Calculated properties

| crystal | symmetry | method | E_form [eV/atom] |
|---|---|---|---|
| hexagonal intermetallic ScAu4Sn | #191 | HSE06 | -0.37 |